Simulation summary

According to r²SCAN, Nb2CB (No. 166) (with the lattice vectors of Mo2CB) has a density of states within about 0.2 eV of the Fermi energy of 0.348 states/eV per atom and a mean Fermi velocity ⟨vF⟩ of 5.572 10⁵ m/s.
According to SCAN, Hf2NbTi3C6 (C2/m) (-3.6% biaxial strain in the (001) plane, other dimensions held) has a computed VBM–CBM gap of 0.0 eV.
At the PBEsol level, LaPt2Zn (P63/mmc) (remark: doubtful: the average over energy may be far from the value at the Fermi level itself, and can even change the other way) shows a density of states within about 0.4 eV of the Fermi energy of 0.457 states/eV per atom.
According to PET-OMat-S (machine-learned potential), HfCu5 (F-43m) (at 10 GPa) has an atomic volume of 13 Å³ per atom.